Formula  Symmetry  Functional  Calculated Eg [eV]  measured
KUS3  Pnma  HSE06 hybrid DFT  2.13  -
Pb2TiSnO6  R3, rhombohedral  DD-r²SCANH with spin-orbit coupling  3.94  -
CsTiO(NO3)3  P21  HSE06 hybrid DFT  4.15  -
CuGaGe2P4  I-4  HSE06 hybrid DFT  1.39  -
CdInTeI  R3m  HSE06 hybrid DFT  1.80  -
Sr2LaAlO5  P2_1/c, monoclinic  HSE06 hybrid DFT  5.75  -
AgI  P6_3mc, hexagonal  HSE06 with spin-orbit coupling  2.17  AgI (wurtzite, P63mc): band gap = 2.8 eV (300 K)
Y2MgCS2  P-3m1, trigonal  HSE06 hybrid DFT  1.19  -